Calculated properties

ordered Hf₀.₂₅Zr₀.₂₅Ti₀.₅N (I4/mmm), (100) surface, t_film = 4.4 Å | SevenNet-l3i5 (machine-learned potential) | surface energy γ 1.2 J/m2
zinc-blende CuCl (F4̄3m), (110) surface, t_film = 11.2 Å | r2SCAN+D3(BJ) (remark: doubtful: it includes the strain energy of another functional's geometry) | surface energy γ 0.1 J/m2
L10 MnGa (P4/mmm), (110) surface, 5.8 Å film | r2SCAN meta-GGA (remark: doubtful: it includes the strain energy of another functional's geometry) | surface energy γ 1.2 J/m2
SiGe₅C₆ (P31m), (101̄0) surface, t_film = 4.8 Å | DFT (PBEsol) | surface energy γ 1.2 J/m2
InGa₂As₃ (Cmc2₁), (110) surface, t_film = 8.0 Å | DFT (PBE) (remark: doubtful: it includes the strain energy of another functional's geometry) | surface energy γ 0.4 J/m2
CsBaI₃ (Pnma), (010) surface, t_film = 10.5 Å | DFT (PBEsol) | surface energy γ 0.2 J/m2
Li3Sb (P63/mmc), (11-20) surface, 11.4 Å film | PET-OMat-S (machine-learned potential) | surface energy γ 0.5 J/m2
L11 PtCu (R3̄m), (101̄0) surface, t_film = 5.5 Å | DFT (PBE) | surface energy γ 1.8 J/m2
Ti₃CN₂ (Cmmm), (010) surface, t_film = 6.4 Å | r2SCAN meta-GGA | surface energy γ 1.6 J/m2
Y₂Pd₂Pb (P4/mbm), (100) surface, t_film = 3.9 Å | vdW-DF-cx | surface energy γ 1.5 J/m2
B11 TiAg (P4/nmm), (100) surface, 7.3 Å film | DFT (PBE) | surface energy γ 1.6 J/m2
L12 Fe₃Pd (Pm3̄m), (111) surface, t_film = 8.6 Å | DFT (PBEsol) (remark: doubtful: it includes the strain energy of another functional's geometry) | surface energy γ 2.2 J/m2
ordered CoGe₀.₅Si₀.₅ (P2₁), (100) surface, t_film = 13.5 Å | DFT (PBEsol) | surface energy γ 1.8 J/m2
FeBC (P6₃mc), (101̄0) surface, t_film = 4.7 Å | DFT-LDA (remark: doubtful: it includes the strain energy of another functional's geometry) | surface energy γ 2.2 J/m2
ordered TiGe₀.₅Si₁.₅ (C2), (100) surface, t_film = 8.5 Å | SevenNet-0 (machine-learned potential) | surface energy γ 1.1 J/m2
InGa2P3 (Imm2), (010) surface, 11.8 Å film | DFT (PBEsol) | surface energy γ 0.8 J/m2
Zn5S3Se2 (R3m), (11-20) surface, 7.7 Å film | Stillinger-Weber (force field) | surface energy γ 1.1 J/m2
tetragonal WSi₂ (I4/mmm), (001) surface, t_film = 3.9 Å | DFT (PBE) (remark: doubtful: it includes the strain energy of another functional's geometry) | surface energy γ 2.4 J/m2
Nb (Im-3m), (110) surface, 9.4 Å film | DFT (PBE) | surface energy γ 2.1 J/m2; vs experiment: Nb (Im-3m): mean surface energy = 2.1 J/m² (high temperature, printed temperature unit doubtful)
LuNaSSe (I4₁md), (110) surface, t_film = 11.9 Å | vdW-DF-cx (remark: doubtful: it includes the strain energy of another functional's geometry) | surface energy γ 0.8 J/m2
FeAsS (P21/c), (010) surface, 5.6 Å film | r2SCAN meta-GGA (remark: doubtful: it includes the strain energy of another functional's geometry) | surface energy γ 1.3 J/m2
monoclinic Bi₂O₃, (100) surface, t_film = 10.8 Å | DFT-LDA (remark: doubtful: it includes the strain energy of another functional's geometry) | surface energy γ 0.8 J/m2
W₃Ge₂Si₄ (C2/m), (010) surface, t_film = 4.6 Å | DFT (PBEsol) | surface energy γ 2.1 J/m2
Rb₃Bi (P6₃/mmc), (0001) surface, t_film = 5.8 Å | revPBE+D3(BJ) (remark: doubtful: it includes the strain energy of another functional's geometry) | surface energy γ 0.2 J/m2